Computed values

Within r²SCAN, B4 Mo2 Ta1 V1 in Amm2 is found to have a shear modulus of elasticity of 215 GPa and a Young's modulus of 524 GPa.
Sc2 Si4 Y1 in Immm was studied in r²SCAN, where its shear modulus of elasticity equals 69 GPa and its Young's modulus equals 170 GPa.
Within r²SCAN, Ga1 Ir7 O48 Sr24 in P-1 is found to have a shear modulus of elasticity of 43 GPa and a Young's modulus of 112 GPa.
Within r²SCAN, Cu2 Se1 Sn1 Te3 Zn1 in P1 is found to have a shear modulus of elasticity of 25 GPa and a Young's modulus of 65 GPa.
Within r²SCAN, La6 O12 W1 in R-3 is found to have a shear modulus of elasticity of 54 GPa and a Young's modulus of 143 GPa.
Within r²SCAN, OsBe15Sn16As32 in P-4 is found to have a shear modulus of elasticity of 37 GPa and a Young's modulus of 95 GPa.
Mg4 Pd2 Y1 in P4_2/mnm was studied in r²SCAN, where its shear modulus of elasticity equals 23 GPa and its Young's modulus equals 63 GPa.
Within r²SCAN, Cu1 Na1 Se3 Zr1 in Pnma is found to have a shear modulus of elasticity of 18 GPa and a Young's modulus of 46 GPa.
ZrTi2Te in Cmcm was studied in r²SCAN, where its shear modulus of elasticity equals 31 GPa and its Young's modulus equals 86 GPa.
N1 Sc1 Zr3 in Pmn2_1 was studied in r²SCAN, where its shear modulus of elasticity equals 57 GPa and its Young's modulus equals 145 GPa.
Ag1 Ga3 Y2 in P3m1 was studied in r²SCAN, where its shear modulus of elasticity equals 51 GPa and its Young's modulus equals 127 GPa.
Ta4W in I4/m was studied in r²SCAN, where its shear modulus of elasticity equals 76 GPa and its Young's modulus equals 204 GPa. Experiment gives Ta0.8W0.2 (alloy, Im-3m) a Young's modulus of 269 GPa (polycrystal, powder metallurgy, read from smoothed curve).
Within r2SCAN+U, SrPbTi2O6 in Amm2 is found to have a shear modulus of elasticity of 70 GPa and a Young's modulus of 174 GPa.
Within r²SCAN, Nb4 O32 Sn1 Sr23 in Cm is found to have a shear modulus of elasticity of 50 GPa and a Young's modulus of 127 GPa.
Within r²SCAN, Al1 C1 Fe3 in R-3m is found to have a shear modulus of elasticity of 83 GPa and a Young's modulus of 213 GPa.
Mn5 Si1 in C2/m was studied in r²SCAN, where its shear modulus of elasticity equals 81 GPa and its Young's modulus equals 196 GPa.
Cu4 Ga2 Zn3 in P4/mmm was studied in r2SCAN+rVV10, where its shear modulus of elasticity equals 44 GPa and its Young's modulus equals 118 GPa.
Within r²SCAN, Ru63Ir in Fmm2 is found to have a shear modulus of elasticity of 210 GPa and a Young's modulus of 524 GPa.
Th2CN in R-3m was studied in r²SCAN, where its shear modulus of elasticity equals 89 GPa and its Young's modulus equals 226 GPa.
O5 Sb5 Sc9 in P4/n was studied in r2SCAN+rVV10, where its shear modulus of elasticity equals 48 GPa and its Young's modulus equals 123 GPa.
Within GGA-PBEsol, Al1 B4 Ti3 in P-6m2 is found to have a shear modulus of elasticity of 174 GPa and a Young's modulus of 401 GPa.
Ga1 Mo1 O4 in C2/m was studied in r2SCAN+U+rVV10, where its shear modulus of elasticity equals 121 GPa and its Young's modulus equals 312 GPa.
Within r2SCAN+rVV10, Au2 Ga2 Hf1 Zr1 in P-6m2 is found to have a shear modulus of elasticity of 75 GPa and a Young's modulus of 193 GPa.
Within r²SCAN, In1 La3 Te6 in P2_12_12 is found to have a shear modulus of elasticity of 23 GPa and a Young's modulus of 59 GPa.